DFT (PBEsol) predicts that a (110)-oriented Sc$_{2}$FeIn surface (space group P4/mmm) (9.0 Å thick layer) (remark: doubtful) has a specific surface energy of 1.6 J m-2.

r2SCAN meta-GGA predicts that a (110)-oriented ZrPbO$_{4}$ surface (space group I4$_{1}$md) (12.3 Å thick layer) has a specific surface energy of 1.2 J m-2.

r2SCAN+D3(BJ) predicts that a (100)-oriented SnCuAg2Se4 surface (space group I-42m) (thickness t = 11.4 Å) has a specific surface energy of 0.7 J m-2.

HSE06 hybrid DFT gives the (110) surface of MgZnS2 (space group I-42d) (5.9 Å film) a specific surface energy of 0.6 J m-2.

DFT (PBEsol) predicts that a (111)-oriented CoPt$_{3}$ surface (space group Pm-3m) (8.8 Å thick layer) has a specific surface energy of 1.9 J m-2.

r2SCAN meta-GGA gives a (010)-oriented AgCdInSe$_{3}$ surface (space group Cm) (8.5 Å thick layer) a specific surface energy of 0.3 J m-2.

DFT-LDA predicts that a (100)-oriented BaSrCdPBi surface (space group Cmc2$_{1}$) (9.2 Å thick layer) (remark: doubtful: it includes the strain energy of another functional's geometry) has a specific surface energy of 0.8 J m-2.

DFT (PBEsol) predicts that a (11-20)-oriented Ti$_{2}$V$_{2}$CN$_{3}$ surface (space group R-3m) (5.9 Å thick layer) has a specific surface energy of 2.8 J m-2.